formula; symmetry; theory; result
Cs2ScW3O12; R-3m; r²SCAN; "nearest neighbours (W–O) 1.87 Å; nearest neighbours (Sc–O) 2.09 Å; nearest neighbours (Cs–O) 3.20 Å"
Ra₃Ga₃NbSi₂O₁₄; No. 150; r²SCAN; "nearest neighbours (Si–O) 1.59 Å; nearest neighbours (Ga–O) 1.82 Å; nearest neighbours (Nb–O) 1.99 Å; nearest neighbours (Ra–O) 2.78 Å"
Rb₄AgCd₃F₁₂; No. 229; r²SCAN; "nearest neighbours (Ag–F) 2.20 Å; nearest neighbours (Cd–F) 2.21 Å; nearest neighbours (Rb–F) 3.12 Å"
Zr₅Ir; No. 12; r²SCAN; "nearest neighbours (Zr–Ir) 2.77 Å; nearest neighbours (Zr–Zr) 3.04 Å"
FeNi₃Pt; No. 2; r²SCAN; "nearest neighbours (Fe–Ni) 2.44 Å; nearest neighbours (Ni–Ni) 2.49 Å; nearest neighbours (Fe–Pt) 2.54 Å"
YGa2BO6; C2/c; r²SCAN; "nearest neighbours (B–O) 1.44 Å; nearest neighbours (Ga–O) 1.82 Å; nearest neighbours (Y–O) 2.26 Å"
Na₅InO₄; No. 61; r²SCAN; "nearest neighbours (In–O) 2.07 Å; nearest neighbours (Na–O) 2.28 Å"
Ba₆PTe₂I₃; No. 12; r²SCAN+rVV10; "nearest neighbours (Ba–P) 3.18 Å; nearest neighbours (Ba–Te) 3.41 Å; nearest neighbours (Ba–I) 3.53 Å"